interstitial O in non-crystalline In2O3, site that forms a peroxide in charge state 0, with O–In bond lengths of 2.16 and 2.22 Å for one O and 2.11, 2.33 and 2.53 Å for the other
functional: HISS
remark: a learned potential made the glass; not checked against measurements, and a related check on crystals missed; a single hole may be bound too weakly; one site in one model
(0/-1) defect level below the bottom of the conduction band: 0.09 eV
(-1/-2) defect level below the bottom of the conduction band: 1.17 eV
(0/-1) defect level above the top of the valence band: 2.83 eV
(-1/-2) defect level above the top of the valence band: 1.75 eV

amorphous In-Ga-Zn-O (In:Ga:Zn = 4:2:3), O atom (bonded to 1 Ga and 2 Zn at 1.83 to 1.96 Å), defect-free, melt-quenched sample 5
functional: r2SCAN with semicore states
remark: such values missed their lab check; a learned potential made the glass
C_Q (e²qQ/h) of ¹⁷O: 5.03 MHz

alpha-quartz silica [#154], N-N pair (N_O–N_O), charge +1, spin 1/2, about C1 symmetry, nucleus: O with 2 Si at 1.59 to 1.63 Å, 2.74 Å from the atom with the most spin
functional: HSE06
atomic p spin population ρp (PAW sphere): 0.009 electrons

atomic O adsorbed on fluorinated monoclinic ZrO2(001), with 7.5 bridging F per nm², coverage 0.93 per nm²
functional: r2SCAN+rVV10
deformation energy of the surface: 1.49 eV
interaction energy (E_int) of the distorted fragments, adsorbate and surface: -3.58 eV
non-local van der Waals contribution to the adsorption energy: -0.13 eV
zero-point energy change upon adsorption (ΔZPE): 0.09 eV
highest harmonic wavenumber of the adsorbate: 918 cm^-1

Al3Lu [Pm-3m], Cl on Lu's site
functional: r2SCAN
remark: not checked against measurements
formation energy above that of the most favorable Cl site, at the Al-rich extreme where the formation energy of a native defect falls to zero: 0.00 eV
formation energy above that of the most favorable Cl site, at the Lu-rich extreme where the formation energy of a native defect falls to zero: 3.44 eV
formation energy relative to the most stable Cl site, at the midpoint of the chemical potential range: 1.42 eV

adsorbate-free Rh(111), Zr atom (bonded to 4 N, and to 3 Rh of the surface) of intact adsorbed Zr(NMe2)4, 1.01 nm⁻² coverage
functional: r2SCAN on r2SCAN+rVV10 geometries
Bader effective charge of zirconium in the ground state: 2.21 e
final-state Bader charge of Zr, including the core-hole charge: 1.99 e
core-hole-induced increase in the adsorbate's Bader electron count (overestimates CT): 0.96

amorphous InGaZnO4 quenched at 270 K/ps, O atom (bonded to 3 In; 2.74 Å from the defect) at an O vacancy holding two H (charge 0; as two H on metals; the missing O was bonded to 2 In, 1 Ga and 1 Zn; nearest metals Ga at 1.8 Å, In at 2.2 Å, In at 2.3 Å, Zn at 2.3 Å and In at 3.6 Å)
functional: r2SCAN
remark: such values missed their lab check; a learned potential made the glass
C_Q (e²qQ/h) of ¹⁷O: -3.89 MHz
asymmetry ηQ of the quadrupole coupling tensor: 0.88

H-terminated AlN(0001), reaction SiH4(g) + H* → SiH3* + H2(g) (exchange with a surface group; the molecule's H atom bonds to the surface group's H atom, and the rest of the molecule stays on the surface) at a surface Al atom, 0.75 ML H coverage, 1.00 nm² surface cell
functional: RPBE//r2SCAN+rVV10
remark: not checked against measurements
adsorption energy before reaction (negative if bound): -0.32 eV
reaction energy after desorption of the gaseous product, relative to the separated reactants: -0.01 eV
reaction energy to the adsorbed product state, referenced to the separated reactants, before desorption: -0.14 eV
energy needed to release the adsorbed product into the gas phase: 0.13 eV

Sb_S defect in a free-standing 1T-HfS2 monolayer
functional: rev-vdW-DF2
remark: a lower bound, as the guest's own compounds aren't counted; not checked against measurements
formation energy of the neutral defect (Hf-rich, Sb from solid Sb): 0.99 eV
formation energy of the neutral defect (S-rich, Sb from solid Sb): 3.35 eV

TiF adsorbed on Si-terminated C54-TiSi2(111)
functional: rev-vdW-DF2
remark: this method missed its lab check
ΔEf (vs. Ti(s), HF(g), H2(g)): -2.38 eV

the 180° domain wall on (010) in polar orthorhombic (Pca21) Hf0.911Si0.089O2, with the tetragonal pattern reversed and the polar layers in register, which is locally Pbca, one random arrangement of 168 sites
functional: r2SCAN+rVV10
average hafnium bond length within a domain: 2.146 Å
average silicon bond length within a domain: 1.745 Å
lav(Hf), domain wall: 2.146 Å

OH-terminated m-HfO2(001) (7.6 bridging OH nm⁻²), surface O atom (bonded to H and 2 Hf, and to Sn of the adsorbate; 0.1 Å above the adsorbate-free surface's top heavy atom) beside the adsorbed product of the step O-H* + Sn(NMe2)4 → O-Sn(NMe2)3* + HNMe2, 0.95 nm⁻² coverage
functional: r2SCAN on r2SCAN+rVV10 geometries
remark: the product may have lower forms
Bader effective charge of oxygen in the ground state: -1.33 e
final-state Bader charge of O, including the core-hole charge: -0.85 e

diamond cubic Si [Fd-3m], B on Si's site next to interstitial Co, charge 0, spin 1, about C3v symmetry, nucleus: B with 4 Si at 2.09 to 2.15 Å and 1 Co at 2.17 Å, part of the defect, 2.17 Å from the atom with the most spin
functional: HSE06
remark: in a test radical the isotropic part was over 25% off the all-electron value
isotropic ¹¹B hyperfine coupling constant: 2.12 MHz
A_dip(¹¹B) (A∥ = A_iso + 2A_dip): 0.74 MHz

the aqueous cleavage of the V-O bond of VO(OH)2-OVO(OH)2 (a cluster model of V2O5) by H3PO4, 3 further explicit waters, etchant at 1 mol/L, a path on which the metal first binds the new group
functional: r2SCAN-D4/SMD//B3LYP-D4
remark: this method missed its lab check; the change with temperature is unreliable; the metal has fewer neighbors than in many solids, so may react far more easily than its film; the metal may hold too few waters; ωB97M-V's barriers on metals are below measured ones; forms with a further bridge, which can be much lower, were left out
common logarithm of the transition-state theory (TST) rate per bond per second in 1 molar etchant at 80 °C: 4.4
common logarithm of the transition-state theory (TST) rate per bond per second in 1 molar etchant at 160 °C: 3.8

Sb(SiMe3)3 adsorbed on bare Cu(111), molecularly adsorbed at 0.67 per nm²
functional: rev-vdW-DF2
remark: the same calculation in r2SCAN+rVV10 missed its lab check
adsorption energy (negative if bound): -1.73 eV

ZrCl4 adsorbed on a bare MgO(100) slab, molecularly adsorbed at 0.71 per nm²
functional: HSE06-D3//r2SCAN+rVV10
remark: not checked against measurements; a bond of the surface opens
adsorption energy (negative if bound): -2.95 eV

W(CO)6 adsorbed on Ir(111), with a quarter layer of O in fcc hollows (2×2), coverage 0.98 per nm², reacted: split into WC4O4 (on Ir and O) and 2 × CO (on Ir), 2 W-C bonds opened
functional: r2SCAN+rVV10
remark: not checked against measurements; other products may be lower
reactive adsorption energy from the gas (negative if exothermic): -4.51 eV

Cu2O(100) slab with 5.6 bridge-bonded OH per nm² (native Cu oxide model), acetic acid adsorbed, surface cell area 1.43 nm²
functional: transition-state theory on rev-vdW-DF2//r2SCAN+rVV10
remark: not checked against measurements
Arrhenius activation energy of molecular desorption at 250 °C: 0.70 eV
log10 of the molecular desorption rate constant in s⁻¹ at 150 °C: 9.0
log10 of the molecular desorption rate constant in s⁻¹ at 250 °C: 10.6
log10 of the molecular desorption rate constant in s⁻¹ at 350 °C: 11.6
log10 of the molecular desorption rate constant in s⁻¹ at 450 °C: 12.4

hexagonal titanium diboride [#191], Ag in solid solution, element-rich limits at μi = μi(pure element) or where a vacancy formation energy reaches zero, other compounds neglected
functional: optB86b-vdW on r2SCAN geometries
remark: not checked against measurements; may not be converged with the cell's size; this route is in doubt
equilibrium activation energy for diffusion by the interstitial mechanism, relative to its most stable site (Ti-rich limit): 7.91 eV
equilibrium activation energy for diffusion by the interstitial mechanism, relative to its most stable site (B-rich limit): 10.10 eV

SiH3(NMe2) adsorbed on TiN(111), with a full layer of NH in the places of the next N, molecularly adsorbed at 1.08 per nm²
functional: vdW-DF2
remark: not checked against measurements; an idealized termination
adsorption energy (negative if bound): -0.47 eV

an isolated pair of neutral Si and In atoms, lowest electronic state found, head-on collision, by centre-of-mass energy
functional: scalar-relativistic PBE0
remark: not checked against measurements
r_min at 1000 eV: 0.544 Å
r_min at 3000 eV: 0.369 Å

reaction Ru(cyclo[C(CHCH3)CHCHCHCH])(EtCp)* → Ru(EtCp)* + cyclo[C(CHCH3)CHCHCHCH]* on Ru(0001)
functional: optB88-vdW//rev-vdW-DF2
remark: this method puts whole depositions too far uphill
reaction energy relative to isolated adsorbed species, without coadsorbate interactions: -0.93 eV

scission of a ring bond in cyclo[CCCCH(O)CHCH]*, yielding CCHCHCH(O)CC*, on Mo(321)
functional: harmonic transition-state theory on RPBE//rev-vdW-DF2
remark: the barrier may be too low, as DFT didn't follow the whole path
base-10 logarithm of the forward reaction rate constant in s⁻¹ at 200 °C: 6.3
base-10 logarithm of the forward reaction rate constant in s⁻¹ at 300 °C: 7.5
base-10 logarithm of the forward reaction rate constant in s⁻¹ at 400 °C: 8.3
base-10 logarithm of the reverse reaction rate constant in s⁻¹ at 300 °C: 3.0

Ir(111)/Ta(110)/Ir(111) heterostructure (fcc/bcc/fcc, 2 atomic planes of Ta), bottom layer first, near-coincidence cell with 6, 5 and 6 surface unit cells, strain no more than 0.9%, twist angles between neighbouring crystals' close-packed directions θ1 = 19°, θ2 = 19°, leads mutually twinned
functional: r2SCAN + Landauer transport
remark: this method missed its lab check on sharp joins of pure metals; an idealized interface
specific resistance (resistance × area): 1.39 fΩ m²
mean probability of electron backscattering at the interface: 72.5 %
conductance per area from the Landauer formula: 0.5216 ×10¹⁵ S/m²